tetragonal Cl1 I1 Li2 (#122) / PET-OMat-S (machine-learned potential) / formation energy: -1.65 eV per atom